Computed values

formula	space group	system	functional	remark	result
ZnO	-	vacancy-Li pair (V_O–Li_Zn), charge -1	DFT (r2SCAN)	the vacancy's electrons may be shared out unevenly	q_Bader(Zn) averaged over 2 atoms 4.0 Å from the defect center 1.26 e; QTAIM charge of a single O atom 4.2 Å away from the defect centre -1.28 e
InGaZnO₄	P2/m	O-Hf pair (Oᵢ–Hf_In), Ga and Zn ordered in rows, charge -1, on the O site with 1 Zn at 1.98 Å and 3 In at 2.15 to 2.17 Å and the In site with 6 O at 2.15 to 2.21 Å, atom: Zn with 6 O at 2.02 to 2.45 Å, 1.9 Å from the defect	DFT (r2SCAN)	-	Zn Bader charge q (ground state) 1.36 e; Bader charge difference Δq of Zn (defective minus pristine crystal) 0.03 e